Calculated properties

Ag2 Co3 Mo3 (space group Pmm2, orthorhombic) | HSE06 hybrid DFT (remark: doubtful) | enthalpy of formation 0.52 eV per atom
As4 Cd2 Ge1 Sn1 (space group Aem2, orthorhombic) | DFT (PBEsol) | enthalpy of formation -0.04 eV per atom